Computed values

Ru at the [1-10]-tilt Σ3 (112) coherent twin boundary in body-centered cubic Mo, occupying Mo lattice sites, 8.22 solutes per nm² / LAK + Landauer transport (remark: the same calculation in r2SCAN missed its lab check on pure metals' clean boundaries; the solute changed the boundary's structure; may not be converged) / segregation-induced change in GB specific resistance: 0.133 fΩ m² / resistance-area product: 0.810 fΩ m² / 1 − T̄ (T̄ = mean electron transmission probability): 48.3 % / ballistic Landauer conductance per unit area: 0.5961 ×10¹⁵ S/m²
interstitial C at the asymmetric 52.2° grain boundary (3 -4 0)/(2 -11 10) (Σ75) in fcc Ir, site ranked 19 of 160 from the most stable by a learned potential, 0.9 solute atoms per nm² / LAK + Landauer transport (remark: the same calculation in r2SCAN missed its lab check on pure metals' clean boundaries) / segregation-induced change in GB specific resistance: 0.027 fΩ m² / resistance-area product: 0.643 fΩ m² / average reflection probability R for electrons incident from the (3 -4 0) grain: 56.5 % / average reflection probability R for electrons incident from the (2 -11 10) grain: 55.7 % / ballistic Landauer conductance per unit area: 0.8732 ×10¹⁵ S/m²
O at the interface of a Σ13 (431)[-111] symmetric tilt bicrystal of fcc Cu, occupying Cu lattice sites, 3.07 solutes per nm² / LAK + Landauer transport (remark: the same calculation in r2SCAN missed its lab check on pure metals' clean boundaries; may not be converged) / segregation-induced change in GB specific resistance: 0.479 fΩ m² / resistance-area product: 0.626 fΩ m² / 1 − T̄ (T̄ = mean electron transmission probability): 41.9 % / ballistic Landauer conductance per unit area: 0.6699 ×10¹⁵ S/m²
Σ3 (112) symmetric tilt grain boundary about the [1-10] axis in CsCl-type NiAl, with Cl substituting for Al, GB solute coverage = 2.49 atoms nm⁻² / r2SCAN + Landauer transport (remark: this method missed its lab check on pure metals' clean boundaries; may not be converged) / segregation-induced change in GB specific resistance: 0.304 fΩ m² / resistance-area product: 0.594 fΩ m² / 1 − T̄ (T̄ = mean electron transmission probability): 38.4 % / ballistic Landauer conductance per unit area: 0.6457 ×10¹⁵ S/m²
phosphorus at the Σ3 (111) coherent twin boundary with a [1-10] tilt axis in fcc rhodium, occupying Rh lattice sites, 5.33 solutes per nm² / LAK + Landauer transport (remark: the same calculation in r2SCAN missed its lab check on pure metals' clean boundaries; may not be converged) / segregation-induced change in GB specific resistance: 0.257 fΩ m² / resistance-area product: 0.325 fΩ m² / 1 − T̄ (T̄ = mean electron transmission probability): 42.0 % / ballistic Landauer conductance per unit area: 1.294 ×10¹⁵ S/m²
P-doped (21-31) twin boundary in hcp Ru, interstitial solute, N/A = 1.07 nm⁻² / PBEsol + Landauer transport (remark: the same calculation in r2SCAN missed its lab check on pure metals' clean boundaries; may not be converged) / segregation-induced change in GB specific resistance: 0.003 fΩ m² / resistance-area product: 0.770 fΩ m² / 1 − T̄ (T̄ = mean electron transmission probability): 53.8 % / ballistic Landauer conductance per unit area: 0.6982 ×10¹⁵ S/m²
W substituting for Al at the Σ5 (310)[001] symmetric tilt grain boundary in CsCl-type RuAl, 3.55 solute atoms per nm² / LAK + Landauer transport (remark: the same calculation in r2SCAN missed its lab check on pure metals' clean boundaries; the solute hardly binds there; the solute's site lies off the boundary plane; may not be converged) / segregation-induced change in GB specific resistance: 0.16 fΩ m² / resistance-area product: 2.73 fΩ m² / 1 − T̄ (T̄ = mean electron transmission probability): 78.0 % / ballistic Landauer conductance per unit area: 0.2861 ×10¹⁵ S/m²